Computed values

[HSE06+SOC] Al0.875Ga0.125As0.9375Sb0.0625/GaAs0.875Sb0.125 on InP(001): electron barrier from the first layer into the second = -0.458 eV, hole barrier from the first layer into the second = -0.521 eV, theoretical first layer's gap = 1.55 eV, theoretical second layer's gap = 0.569 eV
[HSE06+SOC] In0.5Ga0.5P/In0.0625Al0.125Ga0.8125P on GaAs(001): electron barrier from the first layer into the second = -0.124 eV, hole barrier from the first layer into the second = -0.0983 eV, theoretical first layer's gap = 1.94 eV, theoretical second layer's gap = 1.72 eV
[HSE06+SOC] zinc telluride–CdS₀.₃₇₅Se₀.₃₇₅Te₀.₂₅ heterointerface, coherently strained to (110)-oriented GaSb: electron barrier from the first layer into the second = -1.22 eV, hole barrier from the first layer into the second = 0.575 eV, theoretical first layer's gap = 1.95 eV, theoretical second layer's gap = 1.31 eV
[HSE06+SOC] In0.75Ga0.25As/InAs on In0.75Ga0.25As(110): electron barrier from the first layer into the second = 0.0263 eV, hole barrier from the first layer into the second = -0.0844 eV, theoretical first layer's gap = 0.421 eV, theoretical second layer's gap = 0.362 eV
[HSE06+SOC] zinc oxide–Mg₀.₃₁₂₅Zn₀.₆₈₇₅O heterointerface, coherently strained to (0001)-oriented ZnO: electron barrier from the first layer into the second = 0.395 eV, theoretical first layer's gap = 2.47 eV, theoretical second layer's gap = 3.15 eV
[HSE06+SOC] In₀.₈₇₅Ga₀.₁₂₅As–gallium antimonide heterointerface, coherently strained to (001)-oriented GaSb: electron barrier from the first layer into the second = 0.879 eV, hole barrier from the first layer into the second = -0.508 eV, theoretical first layer's gap = 0.218 eV, theoretical second layer's gap = 0.589 eV
[HSE06+SOC] Al₀.₁₂₅Ga₀.₈₇₅Sb–In₀.₁₂₅Ga₀.₈₇₅Sb heterointerface, coherently strained to (001)-oriented InAs: electron barrier from the first layer into the second = -0.161 eV, hole barrier from the first layer into the second = -0.105 eV, theoretical first layer's gap = 0.733 eV
[HSE06+SOC] Ge₀.₈₇₅Sn₀.₁₂₅–Si₀.₂₅Ge₀.₇₅ heterointerface, coherently strained to (001)-oriented Ge: electron barrier from the first layer into the second = -0.000226 eV, hole barrier from the first layer into the second = 0.405 eV, theoretical second layer's gap = 0.788 eV
[HSE06+SOC] Al₀.₉₃₇₅Ga₀.₀₆₂₅As–Ge₀.₈₇₅Sn₀.₁₂₅ heterointerface, coherently strained to (110)-oriented Ge (remark: this method failed a lab check: barrier for electrons): electron barrier from the first layer into the second = -0.226 eV
[a dielectric-dependent hybrid+SOC] β-Al₀.₇₅In₀.₅Ga₀.₇₅O₃–β-Ga₂O₃ heterointerface, coherently strained to (001)-oriented β-In₀.₂₅Ga₁.₇₅O₃: electron barrier from the first layer into the second = -0.149 eV, theoretical first layer's gap = 4.94 eV, theoretical second layer's gap = 4.80 eV
[HSE06+SOC] InAs₀.₈₇₅P₀.₁₂₅–InAs₀.₁₂₅P₀.₈₇₅ heterointerface, coherently strained to (001)-oriented InAs: electron barrier from the first layer into the second = 0.348 eV, hole barrier from the first layer into the second = 0.172 eV, theoretical first layer's gap = 0.382 eV, theoretical second layer's gap = 0.902 eV
[HSE06+SOC] In₀.₃₁₂₅Al₀.₆₈₇₅As₀.₄₃₇₅Sb₀.₅₆₂₅–Al₀.₆₂₅Ga₀.₃₇₅As₀.₁₂₅Sb₀.₈₇₅ heterointerface, coherently strained to (001)-oriented InAs: electron barrier from the first layer into the second = 0.212 eV, hole barrier from the first layer into the second = -0.180 eV, theoretical first layer's gap = 1.31 eV, theoretical second layer's gap = 1.35 eV
[HSE06+SOC] In₀.₆₂₅Ga₀.₃₇₅As₀.₉₃₇₅P₀.₀₆₂₅–indium phosphide heterointerface, coherently strained to (001)-oriented InP: electron barrier from the first layer into the second = 0.355 eV, hole barrier from the first layer into the second = 0.434 eV, theoretical first layer's gap = 0.595 eV, theoretical second layer's gap = 1.38 eV
[HSE06+SOC] In0.1875Ga0.8125As/Al0.875Ga0.125As0.8125P0.1875 on GaAs(001): electron barrier from the first layer into the second = 0.260 eV, hole barrier from the first layer into the second = 0.654 eV, theoretical first layer's gap = 1.03 eV, theoretical second layer's gap = 1.95 eV
[HSE06+SOC] In₀.₈₁₂₅Al₀.₁₈₇₅As₀.₀₆₂₅P₀.₉₃₇₅–indium phosphide heterointerface, coherently strained to (001)-oriented InP: electron barrier from the first layer into the second = -0.221 eV, hole barrier from the first layer into the second = -0.0241 eV, theoretical first layer's gap = 1.63 eV, theoretical second layer's gap = 1.38 eV
[HSE06+SOC] germanium–Cd₀.₆₂₅Mg₀.₃₇₅S heterointerface, coherently strained to (110)-oriented GaAs (remark: this method failed a lab check: barrier for electrons): electron barrier from the first layer into the second = -0.161 eV
[HSE06+SOC] Al₀.₁₈₇₅Ga₀.₈₁₂₅N–In₀.₀₆₂₅Al₀.₃₇₅Ga₀.₅₆₂₅N heterointerface, coherently strained to (0001)-oriented Al₀.₁₈₇₅Ga₀.₈₁₂₅N: electron barrier from the first layer into the second = 0.0326 eV, theoretical first layer's gap = 3.60 eV, theoretical second layer's gap = 3.69 eV
[a dielectric-dependent hybrid+SOC] β-Al₀.₅Ga₁.₅O₃–β-AlIn₀.₂₅Ga₀.₇₅O₃ heterointerface, coherently strained to (001)-oriented β-AlIn₀.₂₅Ga₀.₇₅O₃: electron barrier from the first layer into the second = 0.149 eV, theoretical first layer's gap = 5.47 eV, theoretical second layer's gap = 5.75 eV
[HSE06+SOC] AlAs₀.₆₂₅P₀.₃₇₅–aluminum arsenide heterointerface, coherently strained to (001)-oriented AlAs₀.₆₂₅P₀.₃₇₅: electron barrier from the first layer into the second = 0.0664 eV, hole barrier from the first layer into the second = -0.216 eV, theoretical first layer's gap = 2.03 eV, theoretical second layer's gap = 1.88 eV
[HSE06+SOC] GaSb/In0.0625Ga0.9375Sb on GaSb(001): electron barrier from the first layer into the second = -0.0691 eV, hole barrier from the first layer into the second = -0.0208 eV, theoretical first layer's gap = 0.589 eV, theoretical second layer's gap = 0.499 eV
[HSE06+SOC] In0.9375Al0.0625As0.875Sb0.125/In0.5625Al0.3125Ga0.125As0.75Sb0.25 on GaSb(001): electron barrier from the first layer into the second = 0.402 eV, hole barrier from the first layer into the second = -0.0193 eV, theoretical first layer's gap = 0.250 eV, theoretical second layer's gap = 0.633 eV
[HSE06+SOC] Zn₀.₆₂₅Mg₀.₃₇₅S₀.₉₃₇₅Te₀.₀₆₂₅–Al₀.₄₃₇₅Ga₀.₅₆₂₅As heterointerface, coherently strained to (110)-oriented GaAs (remark: this method failed a lab check: barrier for electrons): electron barrier from the first layer into the second = 0.362 eV
[HSE06+SOC] In₀.₆₈₇₅Al₀.₃₁₂₅As₀.₇₅P₀.₂₅–indium phosphide heterointerface, coherently strained to (001)-oriented InP: electron barrier from the first layer into the second = -0.0705 eV, hole barrier from the first layer into the second = 0.219 eV, theoretical first layer's gap = 1.24 eV, theoretical second layer's gap = 1.38 eV
[HSE06+SOC] GaAs/In0.1875Al0.3125Ga0.5P on GaAs(001): electron barrier from the first layer into the second = 0.0899 eV, hole barrier from the first layer into the second = 0.552 eV, theoretical first layer's gap = 1.30 eV, theoretical second layer's gap = 1.95 eV
[a dielectric-dependent hybrid+SOC] β-AlGaO₃–β-Al₁.₂₅Ga₀.₇₅O₃ heterointerface, coherently strained to (010)-oriented β-Al₁.₂₅Ga₀.₇₅O₃: electron barrier from the first layer into the second = 0.213 eV, theoretical first layer's gap = 6.45 eV, theoretical second layer's gap = 6.74 eV
[HSE06+SOC] Si0.5Ge0.5/Si on Ge(001): electron barrier from the first layer into the second = -0.435 eV, hole barrier from the first layer into the second = 0.236 eV, theoretical first layer's gap = 0.668 eV, theoretical second layer's gap = 0.469 eV; vs experiment: the interface of Si with Si0.5Ge0.5: conduction band offset = 130 meV (Si0.5Ge0.5's edge is the higher, film, strained, on Si0.75Ge0.25 buffer, error 60 meV, in situ x-ray photoemission), valence band offset = 240 meV (Si0.5Ge0.5's edge is the higher, film, strained, on Si0.75Ge0.25 buffer, error 60 meV, in situ x-ray photoemission)
[a dielectric-dependent hybrid+SOC] lead metastannate–potassium niobate heterointerface, coherently strained to (001)-oriented Y₀.₅Bi₀.₅ScO₃ (remark: this method failed a lab check: barrier for electrons): electron barrier from the first layer into the second = -0.677 eV
[HSE06+SOC] ZnSe₀.₂₅Te₀.₇₅–MgS₀.₁₈₇₅Se₀.₇₅Te₀.₀₆₂₅ heterointerface, coherently strained to (001)-oriented ZnSe₀.₂₅Te₀.₇₅: electron barrier from the first layer into the second = -0.0173 eV, hole barrier from the first layer into the second = 1.36 eV, theoretical first layer's gap = 1.87 eV, theoretical second layer's gap = 3.21 eV
[HSE06+SOC] Cd0.75Mg0.25Te/InSb on In0.75Al0.25Sb(110) (remark: this method failed a lab check: barrier for electrons): electron barrier from the first layer into the second = -0.577 eV
[HSE06+SOC] Hg0.5625Zn0.3125Cd0.125S0.125Se0.875/Hg0.1875Cd0.8125S0.8125Te0.1875 on InP(110): electron barrier from the first layer into the second = 0.394 eV, hole barrier from the first layer into the second = 0.246 eV, theoretical first layer's gap = 0.645 eV, theoretical second layer's gap = 1.29 eV
[HSE06+SOC] Hg₀.₁₈₇₅Zn₀.₈₁₂₅Se–magnesium sulfide heterointerface, coherently strained to (001)-oriented Hg₀.₁₈₇₅Zn₀.₈₁₂₅Se: electron barrier from the first layer into the second = 1.10 eV, hole barrier from the first layer into the second = 1.66 eV, theoretical first layer's gap = 1.67 eV, theoretical second layer's gap = 4.42 eV
[HSE06+SOC] Hg0.25Zn0.125Cd0.625S/InP on InP(110) (remark: this method failed a lab check: barrier for electrons): electron barrier from the first layer into the second = 0.416 eV